{"compound": "single Hf atom on free-standing monolayer 1H-MoSe2 with a single Mo vacancy", "system": "at the minimum-energy position", "method": "r2SCAN+rVV10", "distance from the sheet's mid-plane [Å]": 0.00, "Bader charge of Hf [e]": 1.87, "Hirshfeld moment of Hf [μB]": 0.17, "net spin moment [μB]": 2, "shortest Hf-Se distance [Å]": 2.61, "shortest Hf-Mo distance [Å]": 3.31}
{"compound": "single K atom on freestanding pristine monolayer 1H-MoS2", "system": "transition-state structure for through-plane migration across the sheet", "method": "r2SCAN+rVV10", "distance from the sheet's mid-plane [Å]": 0.00, "Bader charge of K [e]": 0.60, "Hirshfeld moment of K [μB]": 0.04, "net spin moment [μB]": 1, "shortest K-Mo distance [Å]": 2.27, "shortest K-S distance [Å]": 2.57}
{"compound": "one Li atom on free-standing monolayer h-BN with a divacancy", "system": "at the transition state for passing through", "method": "r2SCAN+rVV10", "distance from the sheet's mid-plane [Å]": 0.00, "Bader charge of Li [e]": 0.86, "Hirshfeld moment of Li [μB]": 0.03, "net spin moment [μB]": 1, "shortest Li-N distance [Å]": 1.81, "shortest Li-B distance [Å]": 2.15}
{"compound": "free-standing pristine h-BN monolayer with one Cr adatom", "system": "transition-state structure for through-plane migration across the sheet", "method": "r2SCAN+rVV10", "distance from the sheet's mid-plane [Å]": 0.38, "Bader charge of Cr [e]": 1.29, "Hirshfeld moment of Cr [μB]": 3.08, "net spin moment [μB]": 4, "shortest Cr-N distance [Å]": 1.83, "shortest Cr-B distance [Å]": 2.14}
{"compound": "lone K atom on free-standing defective graphene with a two-atom vacancy", "system": "transition-state structure for through-plane migration across the sheet", "method": "r2SCAN+rVV10", "distance from the sheet's mid-plane [Å]": 0.01, "Bader charge of K [e]": 0.73, "Hirshfeld moment of K [μB]": 0.08, "net spin moment [μB]": 1, "shortest K-C distance [Å]": 2.24, "deformation energy of the sheet [eV]": 4.85}
{"compound": "lone Re atom on a substrate-free pristine 1T-TiS2 single layer", "system": "at the minimum-energy position", "method": "r2SCAN+rVV10", "distance from the sheet's mid-plane [Å]": 1.05, "Bader charge of Re [e]": 0.75, "Hirshfeld moment of Re [μB]": 0.01, "net spin moment [μB]": 0.91, "shortest Re-S distance [Å]": 2.30, "shortest Re-Ti distance [Å]": 2.49}
{"compound": "single Au atom on unsupported pristine monolayer hexagonal BN at 2% equibiaxial tensile strain", "system": "at the relaxed adatom position", "method": "r2SCAN+rVV10", "remark": "this method missed its lab check", "distance from the sheet's mid-plane [Å]": 2.38}
{"compound": "one Al atom on free-standing monolayer 1H-MoS2 with two S vacancies, one in each face and as close as they can be, at 6% biaxial tension", "system": "at the transition state for passing through", "method": "r2SCAN+rVV10", "distance from the sheet's mid-plane [Å]": 0.00, "Bader charge of Al [e]": 1.24, "Hirshfeld moment of Al [μB]": 0.06, "net spin moment [μB]": 1, "shortest Al-Mo distance [Å]": 2.48, "deformation energy of the sheet [eV]": 0.81}
{"compound": "one Cs atom on free-standing nanoporous graphene with a H-terminated one-ring pore (6 C atoms removed, 6 rim atoms each bonded to one H)", "system": "transition-state structure for through-plane migration across the sheet", "method": "r2SCAN+rVV10", "distance from the sheet's mid-plane [Å]": 0.00, "Bader charge of Cs [e]": 0.84, "Hirshfeld moment of Cs [μB]": 0.00, "net spin moment [μB]": 0, "shortest Cs-H distance [Å]": 2.36, "shortest Cs-C distance [Å]": 3.04}
{"compound": "one Zn atom on free-standing monolayer 1H-MoSe2 with a vacancy of one Mo and all its six Se neighbours", "system": "where it lands", "method": "r2SCAN+rVV10", "remark": "this method missed its lab check", "distance from the sheet's mid-plane [Å]": 0.00}
{"compound": "one Cd atom on a free-standing 1H-WSe2 monolayer with a top-bottom Se vacancy pair at the closest possible separation", "system": "transition-state structure for through-plane migration across the sheet", "method": "r2SCAN+rVV10", "distance from the sheet's mid-plane [Å]": 0.00, "Bader charge of Cd [e]": 0.05, "Hirshfeld moment of Cd [μB]": 0.00, "net spin moment [μB]": 0, "shortest Cd-W distance [Å]": 2.57, "deformation energy of the sheet [eV]": 4.36}
{"compound": "one W atom on free-standing graphene with a single C vacancy, at 2% biaxial tension", "system": "at the transition state for passing through", "method": "r2SCAN+rVV10", "distance from the sheet's mid-plane [Å]": 0.07, "Bader charge of W [e]": 1.54, "Hirshfeld moment of W [μB]": 1.39, "net spin moment [μB]": 2, "shortest W-C distance [Å]": 1.84, "deformation energy of the sheet [eV]": 2.34}
{"compound": "one Au atom on free-standing pristine graphene, at 2% biaxial tension", "system": "at the relaxed adatom position", "method": "r2SCAN+rVV10", "remark": "this method missed its lab check", "distance from the sheet's mid-plane [Å]": 2.38}
{"compound": "single Ni atom on freestanding monolayer h-BN with a tetravacancy (one N and its three nearest neighbours missing)", "system": "transition-state structure for through-plane migration across the sheet", "method": "r2SCAN+rVV10", "distance from the sheet's mid-plane [Å]": 0.00, "Bader charge of Ni [e]": 1.03, "Hirshfeld moment of Ni [μB]": 0.54, "net spin moment [μB]": 2, "shortest Ni-N distance [Å]": 1.71, "deformation energy of the sheet [eV]": 1.00}
{"compound": "one Ir atom on suspended graphene with a C mono-vacancy under 2% tensile biaxial strain", "system": "at the relaxed adatom position", "method": "r2SCAN+rVV10", "remark": "this method missed its lab check", "distance from the sheet's mid-plane [Å]": 1.13}
{"compound": "one Cd atom on free-standing graphene with a four-atom hole (one C and its three neighbours) whose 6 rim atoms each carry one H", "system": "where it lands", "method": "r2SCAN+rVV10", "remark": "this method missed its lab check", "distance from the sheet's mid-plane [Å]": 3.27}
{"compound": "one Au atom on free-standing pristine monolayer 1H-MoS2, at 6% biaxial tension", "system": "where it lands", "method": "r2SCAN+rVV10", "remark": "this method missed its lab check", "distance from the sheet's mid-plane [Å]": 3.67}
{"compound": "lone Hf atom on a substrate-free pristine 1T-PtS2 single layer", "system": "at the relaxed adatom position", "method": "r2SCAN+rVV10", "remark": "this method missed its lab check", "distance from the sheet's mid-plane [Å]": 1.35}
{"compound": "one Ag atom on free-standing pristine monolayer InSe", "system": "at the transition state for passing through", "method": "r2SCAN+rVV10", "distance from the sheet's mid-plane [Å]": 1.49, "Bader charge of Ag [e]": 0.04, "Hirshfeld moment of Ag [μB]": 0.11, "net spin moment [μB]": 1, "shortest Ag-In distance [Å]": 2.63, "shortest Ag-Se distance [Å]": 2.70}
{"compound": "one Sr atom on free-standing pristine hexagonal bilayer SiO2", "system": "where it lands", "method": "r2SCAN+rVV10", "remark": "this method missed its lab check", "distance from the sheet's mid-plane [Å]": 3.14}
{"compound": "single Y atom on a pristine 2D InSe sheet, one monolayer thick and freestanding", "system": "at the minimum-energy position", "method": "r2SCAN+rVV10", "remark": "a lower state that displaces an atom of the sheet isn't counted", "distance from the sheet's mid-plane [Å]": 0.99, "Bader charge of Y [e]": 1.85, "shortest Y-Se distance [Å]": 2.75, "shortest Y-In distance [Å]": 3.03}
{"compound": "single Li atom on free-standing monolayer 1H-MoTe2 with a single Mo vacancy", "system": "at the minimum-energy position", "method": "r2SCAN+rVV10", "distance from the sheet's mid-plane [Å]": 0.00, "Bader charge of Li [e]": 0.86, "Hirshfeld moment of Li [μB]": 0.05, "net spin moment [μB]": 5, "shortest Li-Te distance [Å]": 2.76}
{"compound": "one Na atom on free-standing graphene with a trivacancy", "system": "at the transition state for passing through", "method": "r2SCAN+rVV10", "distance from the sheet's mid-plane [Å]": 0.11, "Bader charge of Na [e]": 0.84, "Hirshfeld moment of Na [μB]": 0.09, "net spin moment [μB]": 1, "shortest Na-C distance [Å]": 2.03, "deformation energy of the sheet [eV]": 0.78}
{"compound": "lone K atom on a substrate-free pristine 1T-SnS2 single layer", "system": "transition-state structure for through-plane migration across the sheet", "method": "r2SCAN+rVV10", "distance from the sheet's mid-plane [Å]": 0.11, "Bader charge of K [e]": 0.77, "shortest K-S distance [Å]": 2.91, "shortest K-Sn distance [Å]": 3.15, "deformation energy of the sheet [eV]": 4.56}
{"compound": "one Cr atom on free-standing graphene with a divacancy whose 4 rim atoms are alternately substituted by N and O", "system": "at the relaxed adatom position", "method": "r2SCAN+rVV10", "remark": "this method missed its lab check", "distance from the sheet's mid-plane [Å]": 0.01}
{"compound": "single Ga atom on freestanding pristine monolayer 1H-WSe2", "system": "transition-state structure for through-plane migration across the sheet", "method": "r2SCAN+rVV10", "distance from the sheet's mid-plane [Å]": 0.81, "Bader charge of Ga [e]": 0.57, "Hirshfeld moment of Ga [μB]": 0.07, "net spin moment [μB]": 1, "shortest Ga-Se distance [Å]": 2.27, "shortest Ga-W distance [Å]": 2.45}
{"compound": "one Ir adatom on free-standing monolayer 1H-MoS2 with two S vacancies, one per face at the closest possible separation, under 6% biaxial tensile strain", "system": "transition-state structure for through-plane migration across the sheet", "method": "r2SCAN+rVV10", "distance from the sheet's mid-plane [Å]": 0.00, "Bader charge of Ir [e]": -0.76, "Hirshfeld moment of Ir [μB]": 0.04, "net spin moment [μB]": 3, "shortest Ir-Mo distance [Å]": 2.37, "deformation energy of the sheet [eV]": 0.61}
{"compound": "lone platinum (Pt) atom on free-standing monolayer h-BN with an isolated B vacancy, lattice stretched 4% in both in-plane directions", "system": "at the relaxed adatom position", "method": "r2SCAN+rVV10", "remark": "this method missed its lab check", "distance from the sheet's mid-plane [Å]": 0.90}
{"compound": "one titanium atom on an unsupported 1T-PtS2 monolayer with two sulfur vacancies, one on each side, at the closest possible distance", "system": "at the relaxed adatom position", "method": "r2SCAN+rVV10", "remark": "this method missed its lab check", "distance from the sheet's mid-plane [Å]": 1.26}
{"compound": "single Sn adatom on free-standing monolayer h-BN containing a B monovacancy with its 3 edge atoms substituted by O", "system": "transition-state structure for through-plane migration across the sheet", "method": "r2SCAN+rVV10", "distance from the sheet's mid-plane [Å]": 0.79, "Bader charge of Sn [e]": 0.88, "Hirshfeld moment of Sn [μB]": 0.00, "net spin moment [μB]": 0, "shortest Sn-N distance [Å]": 2.03, "shortest Sn-B distance [Å]": 2.11}
{"compound": "one Pt atom on free-standing pristine monolayer 1H-TaS2", "system": "at the transition state for passing through", "method": "rev-vdW-DF2", "distance from the sheet's mid-plane [Å]": 1.04, "Bader charge of Pt [e]": -0.26, "Hirshfeld moment of Pt [μB]": 0.00, "net spin moment [μB]": 0, "shortest Pt-S distance [Å]": 2.31, "shortest Pt-Ta distance [Å]": 2.54}
{"compound": "single Ga adatom on free-standing monolayer h-BN containing a B monovacancy with its 3 edge atoms substituted by O", "system": "transition-state structure for through-plane migration across the sheet", "method": "r2SCAN+rVV10", "distance from the sheet's mid-plane [Å]": 0.12, "Bader charge of Ga [e]": 0.98, "Hirshfeld moment of Ga [μB]": 0.37, "net spin moment [μB]": 1, "shortest Ga-O distance [Å]": 1.92, "shortest Ga-B distance [Å]": 1.94}